Computed values

With SCAN+rVV10, we obtain for ZrSc2Fe3Pt6 (C2/m) a net moment of 0.7 μB/atom.
Calculations on Mg2LaZn2 (I4/mmm) (-3% biaxial strain in the (110) plane) with vdW-DF2 yield a volume of 23 Å³/atom.
Calculations on MnGaAl (P42/mmc) with SevenNet-l3i5 (machine-learned potential) (remark: without LO-TO splitting) yield a top optical phonon of 359 cm-1.
With DFT-r2SCAN, we obtain for FrLiHgS2 (I-4m2) a lowest optical phonon at the zone centre (negative if imaginary) of 39.27 cm⁻¹, a mean electronic relative permittivity of 5.164 and a long-wavelength refractive index (mean over directions) of 2.272.
With DFT-PBEsol, we obtain for ordered InGaS2.5Se0.5 (C2) (-3% uniaxial strain along [100]) a volume of 20 Å³/atom.
With DFT-PBEsol, we obtain for CaScZn4 (Pmmm) a volume of 18 Å³/atom.
Calculations on Ag3AuSn2 (P-3m1) (on the lattice of Pd3AuSn2) with DFT-PBEsol yield a density of states within about 0.2 eV of the Fermi level of 0.339 states/eV per atom, a Drude plasma energy (mean over directions) of 6.994 eV, a Drude plasma energy (in the basal plane) of 6.858 eV, a Drude plasma energy (along c) of 7.258 eV, a resistivity times mean free path, ρλ (mean over directions) of 10.25 10⁻¹⁶ Ω m² and a resistivity times mean free path, ρλ (in the basal plane) of 10.68 10⁻¹⁶ Ω m².
Calculations on LaCl2I (R-3m) with DD-RSH-CAM yield a calculated smallest direct gap of 4.748 eV.
Calculations on TlSbF4 (C2) (+2% biaxial strain in the (001) plane) with HISS (remark: without LO-TO splitting) yield a top optical phonon of 555 cm-1.
Calculations on TaRu3Co2 (P-6m2) with AM05 yield a calculated band gap of 0.0 eV.
Calculations on MgCeSn (I4/mmm) with PBEsol+SOC yield a net moment of 0.3 μB/atom.
Calculations on MgCdZnS3 (Imm2) with DFT-r2SCAN yield a lowest optical phonon at the zone centre (negative if imaginary) of 60.20 cm⁻¹, a mean lattice thermal conductivity at 300 K of 10.19 W/(m K) and a mean lattice thermal conductivity at 300 K with a single isotope of each element of 10.56 W/(m K).